Calculations on the Mg$_{\mathrm{Sc}}$-N$_{\mathrm{O}}$ associate in bixbyite Sc$_2$O$_3$ (ground-state configuration in each charge state) with DFT-r2SCAN (remark: the supercell may bias an open shell's anisotropy; not checked against measurements) yield a lower bound over defect orientations of the formation energy change per unit tensile biaxial strain in the (001) plane, charge +1, Fermi level at VBM of -60 meV/%, a (dE_f/dε_∥)_max over orientations, (001) biaxial strain, tension positive, q = +1, E$_F$ = E$_{VBM}$ of 61 meV/%, a minimum ∂E$_{form}$/∂ε over orientations, uniaxial tension along [110] with lateral relaxation, charge state +1, Fermi level at E$_v$ of -33 meV/% and a formation energy change per unit tensile strain under [110] uniaxial stress, highest value over orientations, q = +1, E$_F$ at the valence band maximum of 79 meV/%.

Calculations on a substitutional vanadium impurity at the aluminum site in sapphire (Al$_2$O$_3$) (ground-state configuration in each charge state) with DD-r²SCAN (remark: the supercell may bias an open shell's anisotropy; not checked against measurements) yield a strain derivative of the defect formation energy, dE_f/dε, for biaxial tension in the (001) plane, q = +1, E$_F$ at the VBM of 6 meV/%, a minimum ∂E$_{form}$/∂ε over orientations, uniaxial tension along [100] with lateral relaxation, charge state +1, Fermi level at E$_v$ of -12 meV/% and a formation energy change per unit tensile strain under [100] uniaxial stress, highest value over orientations, q = +1, E$_F$ at the valence band maximum of 21 meV/%.

With DD-r²SCAN, we obtain for the Sc$_{\mathrm{Mg}}$-V$_{\mathrm{O}}$ associate in MgO (ground-state configuration in each charge state) (remark: the supercell may bias an open shell's anisotropy; not checked against measurements) a minimum dE_f/dε over defect orientations for biaxial tensile strain in the (001) plane, charge state 0 of -151 meV/%, a maximum dE_f/dε over defect orientations for biaxial tensile strain in the (001) plane, charge state 0 of -78 meV/%, a rate of change of the formation energy with uniaxial-stress tensile strain along [110], q = 0, lowest value over orientations of -71 meV/% and a maximum ∂E$_{form}$/∂ε over orientations, uniaxial tension along [110] with lateral relaxation, charge state 0 of -37 meV/%.

Calculations on the F$_{\mathrm{O}}$-La$_{\mathrm{Zr}}$ associate in ZrSiO$_4$ (I4$_1$/amd, No. 141) (ground-state configuration in each charge state) with DD-r²SCAN (remark: the supercell may bias an open shell's anisotropy; not checked against measurements) yield a strain derivative of the defect formation energy, dE_f/dε, for biaxial tension in the (001) plane, q = +1, E$_F$ at the VBM of -284 meV/%, a minimum ∂E$_{form}$/∂ε over orientations, uniaxial tension along [100] with lateral relaxation, charge state +1, Fermi level at E$_v$ of -156 meV/% and a formation energy change per unit tensile strain under [100] uniaxial stress, highest value over orientations, q = +1, E$_F$ at the valence band maximum of -115 meV/%.

With DFT-r2SCAN, we obtain for the C$_{\mathrm{O}}$-Sn$_{\mathrm{Si}}$ associate in low quartz (SiO$_2$) (ground-state configuration in each charge state) (remark: the supercell may bias an open shell's anisotropy; not checked against measurements) a strain derivative of the defect formation energy, dE_f/dε, for biaxial tension in the (001) plane, q = -1, E$_F$ at the VBM of -107 meV/%, a minimum ∂E$_{form}$/∂ε over orientations, uniaxial tension along [100] with lateral relaxation, charge state -1, Fermi level at E$_v$ of -83 meV/% and a formation energy change per unit tensile strain under [100] uniaxial stress, highest value over orientations, q = -1, E$_F$ at the valence band maximum of -11 meV/%.

Calculations on the Cl$_{\mathrm{O}}$-Sc$_{\mathrm{Zr}}$ associate in monoclinic ZrO$_2$ (P2$_1$/c, No. 14) (ground-state configuration in each charge state) with DD-r²SCAN (remark: the supercell may bias an open shell's anisotropy; unreliable, as a carrier is only weakly bound; not checked against measurements) yield a strain derivative of the defect formation energy, dE_f/dε, for biaxial tension in the (001) plane, q = -1, E$_F$ at the VBM of -223 meV/% and a strain derivative of the defect formation energy under uniaxial tension along [100], charge state -1, Fermi level at the VBM of -67 meV/%.

Calculations on the W$_{\mathrm{i}}$ defect in monoclinic HfO$_2$ (P2$_1$/c, No. 14) (ground-state configuration in each charge state) with DD-r²SCAN (remark: the supercell may bias an open shell's anisotropy; not checked against measurements) yield a strain derivative of the defect formation energy, dE_f/dε, for biaxial tension in the (001) plane, q = +1, E$_F$ at the VBM of -88 meV/% and a strain derivative of the defect formation energy under uniaxial tension along [100], charge state +1, Fermi level at the VBM of -89 meV/%.

With DFT-r2SCAN, we obtain for the Al$_{\mathrm{Y}}$-Zr$_{\mathrm{Y}}$ associate in cubic Y$_2$O$_3$ (ground-state configuration in each charge state) (remark: the supercell may bias an open shell's anisotropy; unreliable, as a carrier is only weakly bound; not checked against measurements) a minimum dE_f/dε over defect orientations for biaxial tensile strain in the (001) plane, charge state 0 of 60 meV/%, a maximum dE_f/dε over defect orientations for biaxial tensile strain in the (001) plane, charge state 0 of 208 meV/%, a rate of change of the formation energy with uniaxial-stress tensile strain along [110], q = 0, lowest value over orientations of -23 meV/% and a maximum ∂E$_{form}$/∂ε over orientations, uniaxial tension along [110] with lateral relaxation, charge state 0 of 127 meV/%.

Calculations on the Ge$_{\mathrm{Ga}}$-Zn$_{\mathrm{Ga}}$ associate in monoclinic Ga$_2$O$_3$ (ground-state configuration in each charge state) with DD-r²SCAN (remark: the pair may not be bound; the supercell may bias an open shell's anisotropy; not checked against measurements) yield a strain derivative of the defect formation energy, dE_f/dε, for biaxial tension in the (001) plane, q = +2, E$_F$ at the VBM of -95 meV/% and a strain derivative of the defect formation energy under uniaxial tension along [100], charge state +2, Fermi level at the VBM of -34 meV/%.

With HSEsol, we obtain for In on Sn's site next to In on Sn's site in rutile SnO2 (P42/mnm) (in its lowest form at each charge) (remark: the supercell may bias an open shell's anisotropy; not checked against measurements) a strain derivative of the defect formation energy, dE_f/dε, for biaxial tension in the (001) plane, q = -1, E$_F$ at the VBM of -142 meV/%, a minimum ∂E$_{form}$/∂ε over orientations, uniaxial tension along [100] with lateral relaxation, charge state -1, Fermi level at E$_v$ of -30 meV/% and a formation energy change per unit tensile strain under [100] uniaxial stress, highest value over orientations, q = -1, E$_F$ at the valence band maximum of -27 meV/%.

With DFT-HSE06, we obtain for the Au$_{\mathrm{Ge}}$ defect in rutile GeO$_2$ (P4$_2$/mnm, No. 136) (ground-state configuration in each charge state) (remark: the supercell may bias an open shell's anisotropy; not checked against measurements) a strain derivative of the defect formation energy, dE_f/dε, for biaxial tension in the (001) plane, q = -1, E$_F$ at the VBM of -184 meV/% and a strain derivative of the defect formation energy under uniaxial tension along [100], charge state -1, Fermi level at the VBM of -51 meV/%.

With DFT-HSE06, we obtain for the Al$_{\mathrm{Zr}}$-W$_{\mathrm{Hf}}$ associate in HfZrO$_4$ (Pc, No. 7) (ordered phase of the alloy, minimum-energy defect configuration at each q) (remark: the supercell may bias an open shell's anisotropy; not checked against measurements) a rate of change of formation energy with (001) in-plane biaxial tensile strain at charge 0 of 181 meV/% and a formation energy change per unit tensile strain under [100] uniaxial stress, defect charge 0 of 40 meV/%.